Q: What does r²SCAN give for tetragonal LaNiRhSnSb [P4/nmm]?
A: The states at Fermi level with spin-orbit coupling is 0.72 per eV per atom.

Q: What does r²SCAN give for tetragonal SrMg$_{2}$Rh$_{2}$B (strontium magnesium rhodium boride) [P4/mmm]?
A: The mean Bader basin volume (Sr) is 21.2 Å³, the mean Bader basin volume (Mg) is 10.3 Å³, the mean Bader basin volume (Rh) is 26.3 Å³ and the mean Bader basin volume (B) is 10.7 Å³.